| compound | system | functional | remark | electric quadrupole coupling constant C_Q of the O-17 nucleus [MHz] | asymmetry parameter η of the electric field gradient tensor |
|---|---|---|---|---|---|
| a-InGaZnO4 | O atom (bonded to 1 In, 2 Ga and 1 Zn at 1.83 to 2.45 Å), defect-free, quenched sample 7 | DFT-r2SCAN | such values missed their lab check; a learned potential made the glass; the sign means little, as η is near 1 | 4.33 | 0.91 |